Computed values

## Pt2Al3 (space group P-3m1, #164), freestanding 0.85-nm-thick (01-12)-oriented thin film, 12 atomic layers thick, [01-1-1] transport direction, T = 300 K
PBEsol on rescaled r2SCAN geometries results
remark: not checked against measurements
conductance per unit width in the ballistic limit (Fermi energy shifted by -0.2 eV): 3.94 G₀/nm
conductance per unit width in the ballistic limit (Fermi energy shifted by -0.1 eV): 3.86 G₀/nm
conductance per unit width in the ballistic limit (Fermi energy shifted by +0.1 eV): 3.20 G₀/nm
conductance per unit width in the ballistic limit (Fermi energy shifted by +0.2 eV): 2.67 G₀/nm

## ZrS2 monolayer on a polar CuInP2Se6 monolayer, √3×√3 ZrS2 on the Cu-free side of the 1×1 polar layer, rotated 30°, polar layer strained to match and polarized away from the interface
rev-vdW-DF2 with spin-orbit coupling results
remark: not checked against measurements
valence band maximum of ZrS2 relative to that of the polar layer: -0.745 eV
energy of the highest ZrS2 valence state with respect to the vacuum underneath the polar layer: -6.113 eV
conduction band discontinuity, E_c(ZrS2) − E_c(polar layer): -0.594 eV
conduction band edge E_c of ZrS2 with respect to the vacuum level beneath the polar layer: -5.037 eV

## ordered Hf0.5Zr0.5O2 (space group Pc, #7), Al_Hf-F_O complex, polar orthorhombic phase, Hf and Zr in alternate (001) planes, charge -1, spin 1/2, on the O site with 2 Hf and 1 Zr at a mean 2.11 Å, about C1 symmetry, nucleus: Zr with 6 O at 2.05 to 2.25 Å and 1 F at 2.56 Å, with the most spin
r2SCAN on HSE06 geometries results
remark: hardly checked against measurements for such a metal; the orbital term is left out, and may be large; the isotropic part lacks core polarization; in a test radical the isotropic part was over 25% off the all-electron value
anisotropic component (A∥ − A_iso)/2 of the ⁹¹Zr hyperfine tensor: -13.7 MHz

## Si(001)-2x1 with a chemisorbed H layer, band of the rock of SiH2 bonded to two Si (one mode per cell) at the reacting site before the step H* + H* → H2(g) (with one atom from each of two neighbouring top atoms that aren't dimerised (SiH-H and SiH-H); each site atom also has an outer H), cell covering 2.4 square nanometres
r2SCAN+rVV10 results
remark: less sure, as it couples to atoms that were held
harmonic wavenumber: 381 cm⁻¹
harmonic frequency with H replaced by D: 302 cm⁻¹

## amorphous mixed oxide of indium, gallium and zinc in the atomic proportions 1:2:1, Ga atom (bonded to 4 O at 1.82 to 1.89 Å) (the 3rd highest in coupling of 3 such), defect-free, melt-quenched sample 6
LAK on r2SCAN geometries results
remark: such values missed their lab check; a learned potential made the glass
quadrupole interaction constant C_Q of the ⁷¹Ga nucleus: -15.0 MHz

## gaseous Cu(acac)(py)⁺, doublet, cation of: (acetylacetonato)(pyridine)copper
ωB97X-D3(BJ) results
net Hirshfeld charge on the Cu atom: 0.71 e
Hirshfeld charge on the acac ligand: -0.05 e
Hirshfeld population charge on the pyridine ligand: 0.34 e
Hirshfeld spin density on Cu: 0.66
Hirshfeld spin (n_α − n_β) on the acetylacetonato ligand: 0.30
stockholder spin population of the pyridine ligand: 0.04

## rhombohedral lanthanum aluminate (space group R-3c, #167), Mg_Al-H_i complex, lowest-energy configuration for each charge state
HSEsol results
remark: rough, as the host's stress is far from linear; not checked against measurements
relaxation volume in charge state +1 with the Fermi level at the valence band maximum: 10.5 Å³
relaxation volume in charge state +1 with the Fermi level at the conduction band minimum: 8.7 Å³

## bixbyite indium oxide (space group Ia-3, #206), Al_In-Zn_In complex, charge 0, spin 1/2, on the In site with 6 O at a mean 2.18 Å and the In site with 6 O at a mean 2.19 Å, about C1 symmetry, nucleus: In with 6 O at 2.13 to 2.27 Å, 4.89 Å from the atom with the most spin
r2SCAN on HSE06 geometries results
remark: a lower, rearranged state exists
site spin magnetisation (Voronoi-cell integration): 0.000 electrons

## an O vacancy near the interface of amorphous HfO2 on amorphous Al2O3, 0.1 Å into the amorphous Al2O3 from interface 1, at a site bonded to 1 Al + 2 Hf
HISS results
remark: one site in one model; the glass itself may hold the carrier; the defect moves or rebonds away from this site; a lower structure may be missing; the same calculation in HSE06 missed its lab check
+2/-1 trap level above the valence band edge of amorphous HfO2: 5.55 eV

## Ge-Ge oxidation in Ge(GeH3)(SiH3)(OH)-GeH3 (SiGe model cluster) by H2O2(aq), oxidation by a one-step mechanism, 1 mol dm⁻³ etchant, 3 explicit water molecules added
ωB97M-V/SMD//B3LYP-D4 results
remark: this method missed its lab check
ΔG of the reactant complex vs. separated reactants (25 °C): 19.9 kJ mol⁻¹
Gibbs energy barrier ΔG‡ from separated reactants, Ge-Ge and O-O rupture with 2 Ge-O bonds formed, 25 °C: 149.2 kJ mol⁻¹
relative Gibbs energy of the post-reaction complex (25 °C, separated reactants as zero): -349.1 kJ mol⁻¹

## amorphous mixed oxide of indium, gallium and zinc in the atomic proportions 5:1:6, In atom (with a share of the trapped electrons; neighbours O at 2.14, 2.15 and 2.20 Å; nearest metal Ga at 2.77 Å; 1.7 Å from the defect) at an O vacancy holding one H (charge -1; as H on metal; the missing O was bonded to 2 In and 1 Ga; nearest metals Ga at 1.6 Å, In at 1.7 Å, In at 2.4 Å, Zn at 3.3 Å and Zn at 3.7 Å)
r2SCAN meta-GGA results
remark: a learned potential made the glass; it may ionize in a larger cell; metals trap two of the electrons, and in HSE06 such forms are almost never as stable as charge +1
excess s-electron population in the atomic sphere over that of the same atom in the absence of the defect: 0.17

## the transition state of the gas-phase protolysis Rh(OH)2Cl + H2O → Rh(OH)3 + HCl, singlet path
ωB97X-D3(BJ) results
r(Rh–Cl) for the bond being broken: 2.51 angstrom
Mayer bond order of the breaking Rh–Cl bond: 0.48
r(H–O) for the bond being broken: 1.44 angstrom
Mayer bond order of the breaking H–O bond: 0.21
d(Rh–O) of the forming bond: 1.92 angstrom
MBO of the forming Rh–O bond: 0.77